Simulation summary

We ran r2SCAN meta-GGA on a neutral Cu_In center in tetragonal Cu1 In1 Y2 (No. 123) (32-site supercell) and found that its density of states within about 0.4 eV of the Fermi level is 0.724 states/eV per atom.
We ran DFT (PBE) on Al3In (I4/mmm) and found that its density of states within about 0.4 eV of the Fermi level is 0.420 states/eV per atom.
We ran DFT (PBEsol) on Cu4SeTe3 (P-6m2) and found that its density of states within about 0.4 eV of the Fermi level is 0.494 states/eV per atom.
We ran rSCAN on Ti2MnFe9N3 (P-3m1) (remark: doubtful) and found that its density of states within about 0.4 eV of the Fermi level is 0.794 states/eV per atom, its spin polarisation near the Fermi level is -54.51 % and its largest spin moment on one atom is 3.672 μB.
We ran r2SCAN meta-GGA on a Hf_La center in cubic LaB₆ (lanthanum hexaboride) (No. 221) (1 of 4 replaced) and found that its density of states within about 0.4 eV of the Fermi level is 0.131 states/eV per atom.
We ran PBE+D3(BJ) on TaMo3S8 (P-6m2) and found that its density of states within about 0.4 eV of the Fermi level is 0.174 states/eV per atom.
We ran WC on Sr2CdHg (Fm-3m) and found that its density of states within about 0.4 eV of the Fermi level is 0.719 states/eV per atom.
We ran SCAN on a neutral Ti_Nb center in cubic Co4 Nb1 Ti1 (No. 216) (24-site supercell) and found that its density of states within about 0.4 eV of the Fermi level is 1.287 states/eV per atom.
When a Bi_Ta center in hexagonal S2 Se2 Ta1 W1 (No. 187) (1 of 4 replaced) is calculated with optB88-vdW, the density of states within about 0.4 eV of the Fermi level is 0.291 states/eV per atom.
When β-diplatinum silicide is calculated with DFT (PBEsol), the density of states within about 0.4 eV of the Fermi level is 0.216 states/eV per atom.
We ran r2SCAN meta-GGA on Ti₂AlN MAX phase and found that its density of states within about 0.4 eV of the Fermi level is 0.426 states/eV per atom.
When a neutral Oᵢ center in rock-salt niobium(IV) carbide (32-site supercell) is calculated with DFT (PBE), the density of states within about 0.4 eV of the Fermi level is 0.346 states/eV per atom.
We ran SCAN on orthorhombic Al8 Co3 Cu3 Pt2 (No. 25) and found that its density of states within about 0.4 eV of the Fermi level is 0.295 states/eV per atom, its spin polarisation near the Fermi level is -1.43 % and its largest spin moment on one atom is 0.951 μB.
When a neutral Nb vacancy in BaSrNb2O6 (Fm-3m) (30-atom cell) is calculated with DFT (PBEsol), the density of states within about 0.4 eV of the Fermi level is 0.074 states/eV per atom.
When orthorhombic O12 Re3 W1 (No. 25) is calculated with rev-vdW-DF2 (remark: doubtful), the density of states within about 0.4 eV of the Fermi level is 0.338 states/eV per atom.
When Co2PtPd (Cmmm) is calculated with DFT (PBE), the density of states within about 0.4 eV of the Fermi level is 1.237 states/eV per atom, the spin polarisation near the Fermi level is -67.54 % and the largest spin moment on one atom is 1.918 μB.
When an Au_Co center in trigonal Co1 Ni2 Si6 (No. 164) (1 of 4 replaced) is calculated with DFT-LDA, the density of states within about 0.4 eV of the Fermi level is 0.274 states/eV per atom.
When a neutral Y vacancy in YSc4N5 (I4/mmm) (50-atom cell) is calculated with r2SCAN meta-GGA, the density of states within about 0.4 eV of the Fermi level is 0.215 states/eV per atom.
When Ca substituting for Sr in SrRuO3 (Imma) (1 in 6) is calculated with DFT (PBEsol), the density of states within about 0.4 eV of the Fermi level is 0.540 states/eV per atom, the spin polarisation near the Fermi level is -21.17 %, the net spin moment of the cell is 10.48 μB and the largest spin moment on one atom is 0.941 μB.
When a (110)-oriented surface of α-tungsten monoboride (No. 141) (t_film = 4.4 Å) is calculated with DFT (PBE), the density of states within about 0.4 eV of the Fermi level is 0.453 states/eV per atom.
When orthorhombic In2 Ni1 Pd1 Zn2 Zr4 (No. 38) is calculated with WC, the density of states within about 0.4 eV of the Fermi level is 0.651 states/eV per atom.
We ran DFT-LDA on tetragonal ordered Hf₀.₅Ti₀.₅N (No. 123) and found that its density of states within about 0.4 eV of the Fermi level is 0.387 states/eV per atom.
When an In_Zn center (next to 5 Pt and 1 Zn) in monoclinic Ge2 Pt3 Zn3 (No. 6) (1 of 12 replaced) is calculated with r2SCAN meta-GGA, the density of states within about 0.4 eV of the Fermi level is 0.288 states/eV per atom.
We ran WC on an Ag_Ni center (next to 2 Al, 6 Ni and 6 Si) in orthorhombic Al2 Co1 Ni4 Si3 (No. 38) (25% Ag doping) and found that its density of states within about 0.4 eV of the Fermi level is 0.462 states/eV per atom.
When a Hf_Zr center (site 2 of 3) in trigonal Al1 Ga1 Sn6 Zr10 (No. 162) (5% Hf doping) is calculated with DFT (PBEsol), the density of states within about 0.4 eV of the Fermi level is 0.616 states/eV per atom.
When tetragonal H8 Hf1 Ti1 V4 (No. 82) is calculated with DFT (PBE), the density of states within about 0.4 eV of the Fermi level is 0.518 states/eV per atom and the energy of mixing from HfV2H4 and TiV2H4 in the I41/a structure is 1.088 meV/atom.
When hexagonal Al3 Th1 (No. 194) is calculated with DFT-LDA, the density of states within about 0.4 eV of the Fermi level is 0.495 states/eV per atom.
When a neutral Co_Zr center in cubic Co2 Zr1 (No. 227) (24-site supercell) is calculated with DFT-LDA, the density of states within about 0.4 eV of the Fermi level is 1.406 states/eV per atom, the spin polarisation near the Fermi level is -11.25 %, the net spin moment of the cell is 2.695 μB and the largest spin moment on one atom is 0.805 μB.
When S substituting for C (next to 3 Nb and 3 Ti) in Ti3NbAl2C2 (P3m1) (1 in 8) is calculated with DFT (PBE), the density of states within about 0.4 eV of the Fermi level is 0.405 states/eV per atom.
We ran DFT (PBEsol) on a N_C center (site 4 of 5) in rhombohedral C5 Hf2 Ta2 V1 (No. 160) (6.67% N doping) and found that its density of states within about 0.4 eV of the Fermi level is 0.306 states/eV per atom.
When tetragonal Ba2 Nb1 O6 Ti1 (No. 123) is calculated with r2SCAN meta-GGA, the density of states within about 0.4 eV of the Fermi level is 0.218 states/eV per atom.
When Ti2TaNiPd2Ge3 (Amm2) is calculated with r2SCAN meta-GGA, the density of states within about 0.4 eV of the Fermi level is 0.546 states/eV per atom.